With DFT (r2SCAN), we obtain for non-crystalline B<sub>22</sub>Fe<sub>57</sub>Ni<sub>14</sub>Si<sub>7</sub> (remark: a learned potential made the glass; the density missed its lab check) a Young's modulus of 148.501 GPa.
With DFT (r2SCAN), we obtain for ScPt2Zn4 (space group P42/mnm) a principal component of the electric field gradient at the platinum site of 31.3 ×10²¹ V/m² and a platinum electric field gradient (EFG) asymmetry parameter of 0.09.